Computed values

Al6Ga2Mn (space group No. 190) by PBEsol+DMFT => maximum dynamically screened moment of a d shell in the paramagnetic state 0.587 μ_B, largest instantaneous d-electron local moment 2.060 μ_B, mass enhancement factor 1.548
Ir2Co3PtAl2 (space group Pmmm) by PBEsol+DMFT => maximum dynamically screened moment of a d shell in the paramagnetic state 0.754 μ_B, largest instantaneous d-electron local moment 1.610 μ_B, mass enhancement factor 1.809
Sn3Ni12Cr (space group No. 123) by PBEsol+DMFT => maximum dynamically screened moment of a d shell in the paramagnetic state 2.175 μ_B, largest instantaneous d-electron local moment 2.855 μ_B
ordered V3Ge0.5Sn0.5 (space group No. 200), pressure: 6 GPa by PBEsol+DMFT => maximum dynamically screened moment of a d shell in the paramagnetic state 0.341 μ_B, largest instantaneous d-electron local moment 1.907 μ_B, mass enhancement factor 1.340
AlCu2Nb (space group No. 225) by PBEsol+DMFT => maximum dynamically screened moment of a d shell in the paramagnetic state 0.257 μ_B, largest instantaneous d-electron local moment 1.786 μ_B, mass enhancement factor 1.161
GaRu8 (space group No. 139) by PBEsol+DMFT => maximum dynamically screened moment of a d shell in the paramagnetic state 0.123 μ_B, largest instantaneous d-electron local moment 1.588 μ_B, mass enhancement factor 1.211
manganese tetraboride (space group No. 58), uniaxial ε_[001] = +1.5%, ε⊥ = 0 by PBEsol+DMFT => maximum dynamically screened moment of a d shell in the paramagnetic state 0.452 μ_B, largest instantaneous d-electron local moment 1.794 μ_B, mass enhancement factor 1.949
NiBiNO (space group P4/nmm), at 12 GPa by PBEsol+DMFT => maximum dynamically screened moment of a d shell in the paramagnetic state 0.051 μ_B, largest instantaneous d-electron local moment 1.079 μ_B, mass enhancement factor 1.184